Calculated properties

sinoite (Si<sub>2</sub>N<sub>2</sub>O), H<sub>i</sub>, μ<sub>tot</sub>(q = 0) = 1 μB, μ<sub>tot</sub>(q = -1) = 0 μB; HISS (remark: one charge is never the lowest (negative U); such values missed their lab check); structural relaxation energy of the q = 0 state from the atomic positions of the q = -1 state 2.69 eV; structural relaxation energy of the q = -1 state from the atomic positions of the q = 0 state 2.35 eV
ZrO<sub>2</sub>:(Ba,W) in the polar Pca2₁ phase, on 6.25% and 6.25% of cation sites respectively, fully relaxed Zr<sub>28</sub>Ba<sub>2</sub>W<sub>2</sub>O<sub>64</sub> supercell, one special quasi-random structure; r2SCAN+rVV10; effective coordination number (ECN) of Ba 7.1; average first-shell bond length of Ba 2.520 Å; effective coordination number (ECN) of Zr 6.4; average first-shell bond length of Zr 2.140 Å; effective coordination number (ECN) of W 5.5; average first-shell bond length of W 1.926 Å
Ni5Ge3 in C2/c, r2SCAN structure, axes c < b < a; PBEsol + Boltzmann transport with a constant mean free path (remark: not checked against measurements); orbital magnetoresistance with the field perpendicular to the current (three-axis average, field × mean free path = 100 T nm) 4.2 %; orbital magnetoresistance with the field perpendicular to the current (three-axis average, field × mean free path = 1000 T nm) 89 %; three-axis-averaged longitudinal orbital magnetoresistance at Bλ = 100 T·nm 2.2 %; three-axis-averaged longitudinal orbital magnetoresistance at Bλ = 1000 T·nm 36 %
Re at the Σ7 (321)[-111] symmetric tilt grain boundary in bcc Mo, solute replacing Mo at 3.3 Å from the GB plane, coverage of 1 atom per 0.93 nm²; r²SCAN (remark: this method missed its lab check); E<sub>seg</sub> vs. substitutional solute in bulk Mo (E<sub>seg</sub> < 0: segregation favored) -0.07 eV
Sr<sub>3</sub>Al<sub>2</sub>Ge<sub>2</sub> in Immm, No. 71, structure optimized with r2SCAN, axes chosen so that c > b > a; PBEsol; average carrier speed at the Fermi level 4.65 ×10⁵ m/s
ZrCl4 adsorbed on TiN(111), with a full layer of O in the places of the next N, and H on one O in three, coverage 1.08 per nm², intact; rev-vdW-DF2 (remark: an idealized termination); shortest Zr-O bond length between adsorbate and surface 2.05 Å
CsCl-type NiAl(110) / C11b MoSi2(110) junction, written bottom/top, 8:5 surface unit cells matched, mismatch strain up to 1.7%, each crystal twisted by 24° from the previous one (close-packed rows); PBEsol (remark: the same calculation in r2SCAN missed its lab check; an idealized interface); work of adhesion per unit area for MoSi<sub>2</sub> atop NiAl 3.23 J/m²
Al<sub>2</sub>O<sub>3</sub> glass, reaction Al-O + NH3 → Al-NH2 + H-O of one molecule with one Al-O bond, one bond chosen for a low-lying TS, d(Al–O) = 1.88 Å, ∠Al–O–Al = 94° and 131° from this bond, 5 O on the attacked Al, 3 Al on the leaving O; transition-state theory on r2SCAN+rVV10 (remark: not checked against measurements; a learned potential made the glass; other bonds change too; includes the molecule's move from another atom, where it may react more easily; the attacked bond doesn't fully break; no tunnelling or back reaction); decadic logarithm of the kinetic prefactor in s⁻¹ with the zero-point vibrational term at 25 °C 15.2; decadic logarithm of the kinetic prefactor in s⁻¹ with the zero-point vibrational term at 400 °C 14.1; decadic logarithm of the kinetic prefactor in s⁻¹ with the zero-point vibrational term at 900 °C 13.7
the aqueous cleavage of the Si-O bond of SiF3-OSi(OH)3 (a cluster model of SiO2) by HF with H3O⁺, 3 further explicit waters, etchant at 1 mol/L, its parts already together, associative path; ωB97M-V/C-PCM//B3LYP-D4 (remark: this method missed its lab check); G<sub>rel</sub> of the reactant complex (RC) at 25 °C, with the infinitely separated reactants set to zero 28.9 kJ mol⁻¹; free energy of the Si–F bond-forming transition state TS1 relative to the isolated reactants at 25 °C 43.6 kJ mol⁻¹; Gibbs free energy of the first intermediate (adduct) relative to the separated reactants at 25 °C 33.1 kJ mol⁻¹; ΔG(separated reactants → transition state 2) for forming the Si–O bond at 25 °C 52.1 kJ mol⁻¹; relative free energy at 25 °C of the adduct formed as the second intermediate, with the sum of the isolated reactants set to zero 41.2 kJ mol⁻¹; Gibbs energy ΔG of transition state 3 (hydrogen transfer step) with respect to infinitely separated reactants at 25 °C 46.4 kJ mol⁻¹
InGaZnO<sub>4</sub> quenched into the amorphous state at 3 K ps⁻¹, H atom (neighbours Zn at 1.81 Å (which has 4 O), Zn at 2.13 Å (4 O); nearest O at 2.35 and 2.39 Å) with the most spin in its sphere at interstitial H (charge 0; as H on metal; nearest metals Zn at 1.8 Å, Zn at 2.1 Å, In at 2.6 Å, Zn at 2.8 Å and In at 3.1 Å); HSE06 on r2SCAN geometries (remark: a learned potential made the glass; the structure isn't a minimum in HSE06; this form is never the stable one in HSE06); integrated s spin density within the atom's PAW sphere 0.293 electrons
bare Cu(111), C atom (bonded to 3 H and Si; one of 3 alike) of intact adsorbed SiMe3(NMe2), coverage 1.14 per nm²; RPBE ΔSCF on r2SCAN+rVV10 geometries (remark: not checked against measurements; the hole is probably overscreened in this small cell); C 1s binding energy plus the adsorbate-free surface's work function, minus the 1s binding energy of C bonded to 3 H and one Si in gas-phase Me3SiNMe2 -0.89 eV
inward diffusion of P at the Al-terminated Al3Ta(110) surface, 1.4 P atoms/nm², from its most stable site on the surface to that 2.15 to 5 Å deep; rev-vdW-DF2 (remark: not checked against measurements; the saddle leads to a state with a displaced host atom); zero-point-exclusive overall barrier height 4.55 eV; ZPE correction to the activation energy -0.01 eV; frequency prefactor evaluated at 300 °C 3.6e+12 s⁻¹
gas-phase reaction NbF5(thf) → NbF5 + THF, thf: tetrahydrofuran; a collision-limit estimate on PBE0-D3(BJ) (remark: not checked against measurements); log10 of the upper limit to the high-pressure-limit rate constant (s⁻¹) at 200 °C 7.3; log10 of the upper limit to the high-pressure-limit rate constant (s⁻¹) at 300 °C 9.2; log10 of the upper limit to the high-pressure-limit rate constant (s⁻¹) at 400 °C 10.5
amorphous SiO<sub>2</sub> surface bearing 4.1 OH groups per nm², reaction O-H* + MoO2Cl2 → O-MoO2Cl* + HCl at a full inhibitor layer of butylphosphonic acid (bound by BuPO3H2 + OH* → PC4H10O3* + H2O; 3.4 per nm²), less one molecule per cell,, A = 1.45 nm² per cell; rev-vdW-DF2//r2SCAN+rVV10 (remark: not checked against measurements; an unconfirmed saddle; one patch of a glass that a learned potential made; the slab has a lower form); ΔE<sub>TS</sub> (vs. separated reactants) -0.02 eV; activation energy from the adsorbed state 1.07 eV
C in Fd-3m, No. 227, Co<sub>i</sub>, charge state -1; r²SCAN; minimum principal value of the onsite force-constant tensor Φ<sub>ii</sub> of the cobalt atom 22.5 eV/Å²; on-site force constant of Co along the intermediate principal axis 55.1 eV/Å²; on-site IFC of Co (stiffest axis) 55.1 eV/Å²
InAs, Hf<sub>In</sub>, under the most favourable growth conditions for the dopant, Δμ_Hf = -2.06 eV and Δμ_In = -0.44 eV relative to the elemental phases; r2SCAN+rVV10 with HSE06 band edges + a hydrogenic model with r2SCAN's band mass (remark: not checked against measurements); E<sub>f</sub>(q = 0, E<sub>F</sub> = E<sub>VBM</sub>) 1.37 eV
reaction Ru(acac)3* + O* → Ru(CH3C(O)CHC(CH2)O)(acac)2* + OH* on Ru(0001) precovered with 5.0 O per nm², 1.59 nm² cell, acac: acetylacetonate; harmonic transition-state theory on RPBE//rev-vdW-DF2 (remark: may be too fast, as any rise to the separated fragments isn't counted); lg(k<sub>f</sub>/s⁻¹) at 200 °C, site-normalised, unit coverages 2.9; lg(k<sub>f</sub>/s⁻¹) at 300 °C, site-normalised, unit coverages 4.6; lg(k<sub>f</sub>/s⁻¹) at 400 °C, site-normalised, unit coverages 5.8
SiO<sub>2</sub>/GaN (polar faces), Ga atom (bonded to 3 N at 2.02 to 2.06 Å and 1 Si at 2.62 Å; 1.6 Å from the defect's centre; 0.3 Å into the GaN from the interface at the Ga face (0001) of GaN) at an O vacancy (charge 0; 1.2 Å into the amorphous SiO2 from the interface at the Ga face (0001) of GaN) in a stack; r2SCAN ΔSCF on HSE06 geometries (remark: atoms' shifts narrowly missed their lab check; one small model of the interface); Ga 2p XPS chemical shift relative to the average binding energy inside defect-free GaN -0.12 eV
MeSH adsorbed on bare θ-TaN(0001), ending in Ta, molecular adsorption, coverage 1.12 nm⁻²; RPBE (remark: the same calculation in r2SCAN+rVV10 missed its lab check; the surface is metastable, as it has a lower form; at best metastable, as a reacted form is lower in r2SCAN+rVV10); E<sub>slab</sub>+ads − E<sub>slab</sub> − E<sub>ads</sub>,free -1.35 eV
Ni<sub>2</sub>Si in Pnma, No. 62, O<sub>i</sub>; RPBE (remark: not checked against measurements); formation energy relative to the most stable O site in the extreme Ni-rich limit, where a native defect has zero formation energy 0.00 eV; formation energy relative to the most stable O site in the extreme Si-rich limit, where a native defect has zero formation energy 0.98 eV; relative formation energy of O (most stable site = 0) at chemical potentials midway between the two limits 0.47 eV
Rh in Fm-3m, free-standing 0.67 nm thick (110) film, 5 atomic layers, 300 K, current along [001]; r²SCAN (remark: not checked against measurements; magnetic here, unlike the bulk, perhaps spuriously; functionals differ widely on its moments); ballistic conductance per unit width at E − E<sub>F</sub> = -0.2 eV 14.5 G₀/nm; ballistic conductance per unit width at E − E<sub>F</sub> = -0.1 eV 13.9 G₀/nm; ballistic conductance per unit width at E − E<sub>F</sub> = +0.1 eV 13.5 G₀/nm; ballistic conductance per unit width at E − E<sub>F</sub> = +0.2 eV 14.4 G₀/nm
an O vacancy near the interface of amorphous Al2O3 on amorphous InGaZn4O7, 1.3 Å into the amorphous Al2O3 from interface 2, at a site bonded to 2 Al + 1 In, Fermi level at the VBM of amorphous InGaZn4O7, against O2 molecules; r²SCAN (remark: one site in one model; includes a wider rearrangement of the stack; not checked against measurements); formation energy for a defect charge of 0 5.18 eV
the gas-phase ion-pair formation e⁻ + Ti(SiH3)4 → Ti(SiH3)3⁺ (rearranged) + SiH3⁻ + e⁻; B2GP-PLYP-D3(BJ)//ωB97X-D3(BJ) (remark: not checked against measurements); 0 K thermochemical threshold energy 6.32 eV
unsupported 8-cation-layer HfO<sub>2</sub> (110) slab cleaved from the monoclinic P21/c phase, after adsorption of 5 H<sub>2</sub>O per 38 Å² on each of the two surfaces; r2SCAN+rVV10 (remark: not checked against measurements); percentage change from bulk in the separation of cation layers 1 and 2 (labelled from the surface inwards, mean of upper and lower faces) 1.9 %; percentage change from bulk in the separation of cation layers 2 and 3 (labelled from the surface inwards, mean of upper and lower faces) -1.2 %; percentage change from bulk in the separation of cation layers 3 and 4 (labelled from the surface inwards, mean of upper and lower faces) 1.4 %; percentage change from bulk in the separation of cation layers 4 and 5 (labelled from the surface inwards, mean of upper and lower faces) -0.6 %
amorphous TiO<sub>2</sub> surface bearing 4.1 OH groups per nm², MoCl5 adsorbed on a full inhibitor layer of 3-hexyne (bound by hexyne + H* → C6H11*; 2.7 per nm²), less one molecule per cell,, cell footprint 1.46 nm², gas pressure set to 10 Pa; transition-state theory on optB88-vdW//r2SCAN+rVV10 (remark: not checked against measurements; one patch of a glass that a learned potential made; with estimated vibrations); log10 of the equilibrium fractional coverage of the molecular (non-dissociated) precursor state at 400 °C, ignoring its reactions -2.8
Si(100)(2×1)-H, one H atop each dimer atom, etch step (*Ge)2(*SiH)SiF + HF(g) → (*Ge)(*SiH)SiF2 + *GeH (HF breaking the Si-Ge back bond; Ge in place of two of the site's Si neighbours), surface area of 1.18 nm² per cell; ωB97M-V//r2SCAN+rVV10 with a CCSD(T) cluster correction (remark: r2SCAN+rVV10 missed its lab check on barriers); activation barrier relative to the adsorbed state 1.78 eV; apparent activation barrier relative to the separated reactants 1.45 eV; activation barrier in the reverse direction 2.09 eV
a-In–Ga–Zn–O with cation ratio In:Ga:Zn = 1:4:1, O atom (bonded to 2 In and 1 Ga; 3.33 Å from the defect) at an O vacancy (charge +2; the missing O was bonded to 1 In and 2 Ga; nearest metals Ga at 2.6 Å, In at 2.7 Å, Ga at 3.1 Å, Ga at 3.3 Å and Zn at 3.4 Å); LAK on r2SCAN geometries (remark: such values missed their lab check; a learned potential made the glass; includes a lasting rearrangement of the glass); ¹⁷O quadrupolar coupling constant C_Q 5.59 MHz
Ta<sub>2</sub>O<sub>5</sub> glass, reaction Ta-O + NH3 → Ta-NH2 + H-O of one molecule with one Ta-O bond, local geometry of one site selected for a low transition state: Ta–O 2.04 Å, Ta–O–Ta 159°, 6 O nearest neighbours at the attacked Ta, 2 Ta at the leaving O; r2SCAN+rVV10 (remark: a learned potential made the glass; other bonds change too; includes a lasting rearrangement of the glass); ZPE(pre-reaction complex) − ZPE(free molecule) − ZPE(empty glass) 0.17 eV
single Fe atom on freestanding 1H-NbS<sub>2</sub> monolayer with an S divacancy formed by removing the top and bottom S atoms of one column, adsorbed state, 46-atom supercell of the sheet; rev-vdW-DF2; vacuum level on the atom's side minus Fermi level 6.00 eV
the gas-phase dissociation AuMe → Au + CH3; B2GP-PLYP-D3(BJ)//ωB97X-D3(BJ) (remark: not checked against measurements); bond dissociation energy (BDE) at 0 K 2.63 eV
monoclinic (P21/c) Hf0.5Zr0.5O2 with Si on 6.25% of the cation sites and uncompensated vacancies on 1.56% of the O sites, stress-free, one quasi-random Hf15Zr15Si2O63 cell; LDA (remark: not checked against measurements); shortest axis of the pseudocubic unit cell 5.068 Å; intermediate-length cell edge in the pseudocubic setting 5.075 Å; max(a<sub>pc</sub>, b<sub>pc</sub>, c<sub>pc</sub>) 5.271 Å
gas-phase dissociative ionization e⁻ + RuCpH(CO)2 → RuCpH(CO)⁺ + CO + 2 e⁻; ωB97M-V//ωB97X-D3(BJ) (remark: not checked against measurements; far from the other functionals); 0 K thermochemical threshold energy 9.55 eV